Computed values

Crystal & Symmetry & System & Method & Remark & Result & experiment \\
\hline
YBe$_{2}$N$_{2}$Cl & P-6m2 & - & PBE & - & computed energy gap 1.11 eV & - \\
niobium monophosphide & Fm-3m & - & PBE & - & crystal density 6.318 g/cm³; mean nearest-neighbour distance 2.534 Å; length of lattice vector a 5.069 Å; minimum Nb–neighbor distance d$_{min}$ 2.534 Å & NbP (tetragonal, I41md): density 6.5 g/cm³ (298 K) \\
Cu$_{5}$In$_{3}$O$_{4}$ & C2/m & - & revTPSS & - & D(E) averaged from about 0.4 eV below to about 0.4 eV above E$_{F}$ 0.212 states/eV per atom & - \\
cubic SbK$_{3}$ & Fm-3m & - & GW (G0W0@PBE) & - & computed energy gap 1.41 eV & band gap 1.4 eV (cubic, p-type photocathode) \\
LiNbO3 & C2/m & -0.8% uniaxial strain along [010] & PET-OMat-S (machine-learned potential) & - & elastic strain energy 0.420 meV per atom; uniaxial stress (+ tensile, − compressive) -1.241 GPa & - \\
cadmium diiodide & - & nanosheet & LDA & - & average electron effective mass 0.42 mₑ & - \\
ZrHf$_{3}$O$_{8}$ & P-4m2 & (110) plane strained biaxially by +1.6% & PBEsol & - & computed smallest direct gap 4.300 eV & - \\
Ba3TaTi2O9 & P4/mmm & -1.5% uniaxial strain along [110] & PBE & - & elastic strain energy 2.577 meV per atom; uniaxial stress (+ tensile, − compressive) -3.949 GPa & - \\
PtTaS$_{4}$ & P2/m & - & PBE+D3(BJ) & - & formation energy per atom -0.68 eV atom⁻¹ & - \\
Sb$_{3}$Ga$_{2}$PAs$_{4}$ & R3m & - & PBE+D3(BJ) & doubtful: the cells may differ in a second way, such as a distortion that only some of them made, so their differences needn't come from the stated change & D(E) averaged from about 0.2 eV below to about 0.2 eV above E$_{F}$ 0.083 states/eV per atom & - \\
Sn$_{4}$SiGe$_{3}$N$_{8}$ & P1 & - & MACE-MPA-0 (machine-learned potential) & - & minimum optical phonon frequency ω$_{min}$ at the Γ point (imaginary modes negative) 62.30 cm⁻¹ & - \\
BaHfO2 & R3m & - & WC & doubtful & D(E) averaged from about 0.2 eV below to about 0.2 eV above E$_{F}$ 0.254 states/eV per atom & - \\